First-principles data

Task: estimate the r²SCAN result for Be-doped m-HfO2 (P21/c), 3.12 cat% Be, with 1.56% compensating O vacancies (zero pressure, one Hf31BeO63 SQS) (remark: not checked against measurements).
Answer: ε∞ (mean) 4.48